We ran a mean-field microkinetic model on rev-vdW-DF2 (worse than guessing on published processes) on the Ir(CH2CHCH2)(CO)3/H2O thermal ALD process for Ir on Ir(100) (doses: 10 Pa for 2 s then 100 Pa for 10 s, with 5 s purges) (remark: this model missed its lab check; the precursor already loosens a ligand as it lands; the model has no sink for the precursor's carbon, so any that stays limits growth; by-products leave only because the model's crowding weakens their binding; unlimited, CVD-like growth from an endless supply of gas, with solid C favoured) and found that its net Ir GPC at 300 °C is 6.9 atoms/nm² and its net Ir GPC at 400 °C is 75 atoms/nm².